{"compound": "Pb3SSe2", "space_group": "C2/c", "system": "(010)-oriented surface, 19.2 Å thick", "method": "HSE06", "calculated energy gap [eV]": 0.67}